Bi2BrI5 (space group Cm), 2D form, 1-layer by HSEsol (remark: doubtful) → conduction band minimum below the vacuum level 4.0 eV
(100)-oriented HfO2 surface (space group Pca21), 7.8 Å thick film by LDA → conduction band minimum below the vacuum level 3.5 eV [expt.: HfO2 (phase not stated): electron affinity = 2.5 eV]
(101)-oriented defect stannite Ga2ZnS4 surface, 18.6 Å thick film by r²SCAN → conduction band minimum below the vacuum level 4.2 eV
(110)-oriented VGaS4 surface (space group Cmcm), 16.9 Å thick film by HSE → conduction band minimum below the vacuum level 3.4 eV
(11-20)-oriented AlGa2P2As surface (space group P3m1), 7.9 Å thick film by GGA-PBE → conduction band minimum below the vacuum level 4.1 eV
(110)-oriented rocksalt PbSe surface, 8.6 Å thick film by GGA-PBEsol → conduction band minimum below the vacuum level 3.7 eV [expt.: PbSe (Fm-3m): electron affinity = 4.2 eV]
(10-10)-oriented WZ InAs surface, 7.5 Å thick film by GGA-PBE → conduction band minimum below the vacuum level 4.1 eV [expt.: InAs (F-43m): electron affinity = 4.9 eV (300 K)]
(11-20)-oriented HgCdSTe surface (space group P3m1), 4.4 Å thick film by GGA-PBEsol → conduction band minimum below the vacuum level 3.7 eV
brucite-type H2NiO2, 2D form, number of layers: 2 by rev-vdW-DF2 → conduction band minimum below the vacuum level 1.8 eV
(100)-oriented AgSrSF surface (space group P4/nmm), 8.1 Å thick film by HSE06@PBE → conduction band minimum below the vacuum level 2.7 eV
MoSeTe (space group Cm), 2D form, 1-layer by HSE → conduction band minimum below the vacuum level 3.5 eV
HfNCl, 2D form by LDA → conduction band minimum below the vacuum level 4.8 eV
InGaMgO4 (space group R3m), (11-20) surface, 5.0 Å film by GGA-PBEsol → conduction band minimum below the vacuum level 4.2 eV
Bi5SbTe9, 2D form by r²SCAN → conduction band minimum below the vacuum level 4.4 eV
(110)-oriented zincblende BAs surface, 6.8 Å thick film by GGA-PBEsol → conduction band minimum below the vacuum level 4.9 eV
stibnite Sb2S3 (space group Pnma), sheet, 1 layer by PBE+D3(BJ) → conduction band minimum below the vacuum level 4.2 eV